{"compound": "monoclinic NaSbS2", "space_group": "C2/c, monoclinic", "system": "vacancy on the sulfur sublattice", "method": "HSE06", "transition level above valence band (+2/0) [eV]": 0.39, "transition level below conduction band (+2/0) [eV]": 1.19}
{"compound": "(110)-oriented fresnoite-type VBa2Si2O8 surface", "system": "Ba-terminated, with 2 O beneath, from the bulk band edges", "method": "r²SCAN+U", "ionization potential [eV]": 3.38}
{"compound": "PKU-5 (Al4B6O15)", "system": "O vacancy, site 9b at 0.07 0.68 0.26", "method": "r²SCAN with HSE06 band edges", "remark": "further charges may be stable", "zero phonon line (electron capture at charge +1) [eV]": 4.35, "relaxation energy (electron capture at charge +1) [eV]": 2.09, "mean phonon energy (electron capture at charge +1) [meV]": 91, "lower bound on the Huang Rhys factor (electron capture at charge +1)": 22.9, "classical barrier to nonradiative capture (electron capture at charge +1) [eV]": 0.61, "emission peak if radiative (electron capture at charge +1) [eV]": 2.26}
{"compound": "WBi6O12", "space_group": "R-3, rhombohedral", "system": "oxygen self-interstitial, in the growth that favours it most", "method": "r²SCAN+rVV10 with HSE06 band edges", "formation energy with Fermi level in mid gap [eV]": 1.12}
{"compound": "Sr6CaZr(BO3)6", "space_group": "R-3", "system": "interstitial H", "method": "HSE06", "transition level above valence band (+1/-1) [eV]": 3.78, "transition level below conduction band (+1/-1) [eV]": 2.30}
{"compound": "(10-1)-oriented Ni4Ge3Si surface", "space_group": "P21/m, monoclinic", "system": "Ge-terminated, with Ni beneath", "method": "r2SCAN", "tensile surface stress averaged over directions [N/m]": 2.1}
{"compound": "Ba2Ir0.733Sn0.267O4", "space_group": "I4/mmm", "system": "random alloy", "method": "r2SCAN", "mixing energy [meV/atom]": -0.6, "interaction parameter [eV per shared site]": -0.022, "net spin moment [μB/atom]": 0.10, "density [g/cm³]": 7.74, "volume above Vegard's law [%]": 0.1}
{"compound": "(10-11)-oriented NbHf4C5 surface", "space_group": "R-3m, rhombohedral", "system": "Hf-terminated, with C, Hf, C and Hf beneath", "method": "r2SCAN", "work function [eV]": 4.08}
{"compound": "Si", "system": "complex formed by a substitutional aluminum atom and a substitutional nitrogen atom", "method": "r2SCAN", "transition level above valence band (0/-1) [eV]": 0.73}
{"compound": "Ca3B2N4", "space_group": "Pnnm, orthorhombic", "system": "calcium self-interstitial, in the growth that favours it most", "method": "r²SCAN with HSE06 band edges", "remark": "further charges may be stable", "formation energy with Fermi level at valence band top (charge +2) [eV]": -6.19, "formation energy with Fermi level at valence band top (charge +1) [eV]": -2.74, "formation energy with Fermi level at valence band top (charge 0) [eV]": 0.80}
{"compound": "(101)-oriented α-ThSi2-type LaSi2 surface", "system": "La-terminated, with Si beneath", "method": "r2SCAN", "outer atoms move out from slab middle (La) [Å]": -0.27}
{"compound": "Ti2O9P2", "space_group": "P-1, triclinic", "system": "chlorine replacing oxygen, site 2i at 0.13 0.78 0.98, in the growth that favours it most", "method": "r²SCAN with HSE06 band edges", "remark": "further charges may be stable", "formation energy with Fermi level at valence band top (charge +1) [eV]": -2.48, "formation energy with Fermi level at valence band top (charge 0) [eV]": 1.06}
{"compound": "(110)-oriented brownmillerite-type AlMnCa2O5 surface", "system": "terminated by a half-occupied layer of Mn, with CaO beneath", "method": "r2SCAN", "work function [eV]": 2.82}
{"compound": "Zn3SeS2", "space_group": "Cc, monoclinic", "system": "vacancy on the zinc sublattice, site 4a at 0.02 0.24 0.5", "method": "r²SCAN with HSE06 band edges", "emission width at 300 K (electron capture at charge -1) [eV]": 0.38}
{"compound": "CaSnF6", "space_group": "R-3", "system": "F vacancy, in the growth that favours it most", "method": "r²SCAN with HSE06 band edges", "formation energy with Fermi level in mid gap [eV]": 0.50}
{"compound": "SrAlGe", "space_group": "P-6m2", "system": "neutral Ge vacancy, Ge-rich", "method": "r2SCAN", "remark": "ends as Al on Ge's site beside a vacancy of Al", "formation energy [eV]": 1.78}
{"compound": "W2CuBiO8", "space_group": "P-1, triclinic", "system": "vacancy on the oxygen sublattice, site 2i at 0.5 0.73 0.92", "method": "r²SCAN with HSE06 band edges", "unpaired electrons (charge +2)": 0.00, "unpaired electrons (charge +1)": 1, "unpaired electrons (charge 0)": 0.00, "unpaired electrons (charge -1)": 1, "unpaired electrons (charge -2)": 0.00}
{"compound": "Sr2CuGaO3S", "space_group": "P4/nmm", "system": "Sr vacancy, site 2c at 0.25 0.25 0.41, in the growth that favours it most", "method": "r²SCAN with HSE06 band edges", "remark": "further charges may be stable", "formation energy with Fermi level at valence band top (charge -2) [eV]": 3.53}
{"compound": "GaN", "system": "complex formed by fluorine replacing nitrogen and fluorine replacing nitrogen", "method": "HSE06", "metastable transition level above valence band (+4/+3) [eV]": 1.50, "metastable transition level below conduction band (+4/+3) [eV]": 1.69, "metastable transition level above valence band (+3/+2) [eV]": 1.11, "metastable transition level below conduction band (+3/+2) [eV]": 2.09, "metastable transition level above valence band (+2/+1) [eV]": 2.81, "metastable transition level below conduction band (+2/+1) [eV]": 0.39}
{"compound": "Ru2BaO6", "space_group": "P-31m, trigonal", "system": "barium hopping between interstitial positions, ion charge: 2, path: the easiest", "method": "r²SCAN on a learned potential's paths", "migration barrier [eV]": 0.60}
{"compound": "InYF6", "space_group": "Fm-3m, cubic", "system": "magnesium replacing yttrium", "method": "HSE06", "remark": "further charges may be stable", "transition level above valence band (+1/-1) [eV]": 1.52, "transition level below conduction band (+1/-1) [eV]": 6.77}
{"compound": "Cd2AsCl2", "space_group": "P21/c, monoclinic", "system": "fluorine replacing chlorine, site 4e at 0.24 0.53 0.69", "method": "r²SCAN+rVV10 with HSE06 band edges", "remark": "further charges may be stable", "transition level above valence band (0/-2) [eV]": 1.62, "transition level below conduction band (0/-2) [eV]": 0.28}
{"compound": "MgSe0.244Te0.756", "space_group": "F-43m, cubic", "system": "random alloy", "method": "HSE06", "calculated band gap [eV]": 3.14}
{"compound": "(10-14)-oriented SrZrB2O6 surface", "space_group": "R-3, rhombohedral", "system": "O-terminated, with O and SrZrB2O2 beneath, from the bulk band edges", "method": "HSE06", "ionization potential [eV]": 7.80}
{"compound": "low quartz (SiO2)", "system": "complex formed by carbon replacing silicon and fluorine at an interstitial site", "method": "PBE0", "remark": "C_Si–F_i(0) can rearrange into a lower defect; C_Si–F_i can rearrange into a lower defect", "transition level above valence band (0/-2) [eV]": 6.14}
{"compound": "Ca2B6O11", "space_group": "P21/c, monoclinic", "system": "beryllium replacing boron, site 4e at 0.01 0.25 0.99", "method": "r²SCAN with HSE06 band edges", "remark": "further charges may be stable", "zero phonon line (electron capture at charge 0) [eV]": 5.32, "relaxation energy (electron capture at charge 0) [eV]": 1.40, "mean phonon energy (electron capture at charge 0) [meV]": 108, "lower bound on the Huang Rhys factor (electron capture at charge 0)": 13.0, "classical barrier to nonradiative capture (electron capture at charge 0) [eV]": 2.75, "emission peak if radiative (electron capture at charge 0) [eV]": 3.92}
{"compound": "(11-21)-oriented In3Pt2PdSc3 surface", "space_group": "P-62m, hexagonal", "system": "terminated by 2 Pt, with 2 Sc beneath", "method": "r2SCAN", "work function [eV]": 3.97}
{"compound": "Ba2SbTeSe5", "space_group": "Cmc21", "system": "(010) surface, ending in Se over Te and Se", "method": "r²SCAN+rVV10", "work function [eV]": 4.66}
{"compound": "AlGa7As8", "space_group": "F-43m, cubic", "system": "carbon replacing arsenic, site 16e at 0.38 0.38 0.38", "method": "HSE06", "transition level above valence band (0/-1) [eV]": 0.04, "transition level below conduction band (0/-1) [eV]": 1.43}
{"compound": "Fe0.5V0.5", "space_group": "Im-3m, cubic", "system": "random alloy", "method": "r2SCAN", "volume [Å³/atom]": 12.3}
{"compound": "(10-11)-oriented Ba2TeSe surface", "space_group": "R-3m, rhombohedral", "system": "terminated by a half-occupied layer of Se, with Ba beneath", "method": "r²SCAN+rVV10", "filled surface states above valence top [eV]": 0.26, "tensile surface stress averaged over directions [N/m]": -0.3}
{"compound": "Ca2NiWO6", "space_group": "P21/c", "system": "(10-1) surface, ending in O over O, from the bulk band edges", "method": "r²SCAN+U", "electron affinity [eV]": 3.44}